a free-standing (010) slab of polar orthorhombic (Pca21) ZrO2 with 6 cation layers (polar c axis, coverage of 2 H2O per 27 Å² on each face) was studied in r2SCAN+rVV10 (remark: the same calculation in HSE06 missed its lab check; sensitive to the arrangement of H; the k-mesh can miss a band edge), where its ionisation energy (from the bulk band edge, mean of both faces) equals 7.20 eV.
a free-standing Hf0.5Zr0.5O2 slab (parent phase: tetragonal P42/nmc, orientation: (101), cation layers: 4) (bare slab with cations ordered in alternating Hf and Zr planes, Miller indices for a 3.6 × 3.6 × 5.2 Å cell) was studied in r2SCAN+rVV10 (remark: the same calculation in HSE06 missed its lab check; the k-mesh can miss a band edge), where its ionisation energy (from the bulk band edge, face with the higher vacuum level) equals 7.66 eV and its ionisation energy (from the bulk band edge, face with the lower vacuum level) equals 7.64 eV.
Within HSE06 on r2SCAN+rVV10 geometries, a free-standing (001) slab of polar orthorhombic (Pca21) HfO2 with 2 cation layers (c as the polar axis, uptake of 2 H2O per surface plus transfer of 1 H⁺ from the positive to the negative surface, cell area 26 Å²) (remark: not checked against measurements; sensitive to the arrangement of H; the k-mesh can miss a band edge) is found to have an ionisation energy (polarization's positive face) of 6.72 eV, an ionisation energy (polarization's negative face) of 6.85 eV, an electron affinity (polarization's positive face) of 0.79 eV, an electron affinity (polarization's negative face) of 0.91 eV and a computed band gap (counting any surface states) of 5.94 eV.
Within one-shot HSE06 on r2SCAN+rVV10 orbitals and geometries, a self-supporting (101)-cut sheet of tetragonal anatase (I41/amd) TiO2 made up of 4 layers of cations (2×1 in-plane cell, uptake of 2 NH3 per face per 39 Å²) (remark: not checked against measurements; sensitive to the arrangement of H; the k-mesh can miss a band edge) is found to have an ionisation energy (mean of both faces) of 5.38 eV.
a (100)-cut slab of alpha-PbO2-type GeO2 (Pbcn) with 8 cationic layers and vacuum on both sides (clean slab, indexed to a 4.3 × 5.3 × 4.8 Å bulk cell) was studied in r2SCAN+rVV10 (remark: not checked against measurements; the k-mesh can miss a band edge), where its ionisation energy (mean of both faces) equals 8.78 eV, its electron affinity (mean of both faces) equals 6.38 eV and its computed band gap (counting any surface states) equals 2.40 eV.
a substrate-free film of 16 cation planes cut parallel to (210) from a halite-type MgO crystal (Fm-3m) (2×1 in-plane cell, uptake of 4 H2O per face per 39 Å²) was studied in r2SCAN+rVV10 (remark: not checked against measurements; sensitive to the arrangement of H; the k-mesh can miss a band edge), where its ionisation energy (mean of both faces) equals 4.14 eV, its electron affinity (mean of both faces) equals 0.66 eV and its computed band gap (counting any surface states) equals 3.49 eV.
a substrate-free film of 16 cation planes cut parallel to (110) from a halite-type ZnO crystal (Fm-3m) (pristine surface) was studied in one-shot HSE06 on r2SCAN+rVV10 orbitals and geometries (remark: this method missed its lab check; the k-mesh can miss a band edge), where its ionisation energy (from the bulk band edge, mean of both faces) equals 6.65 eV.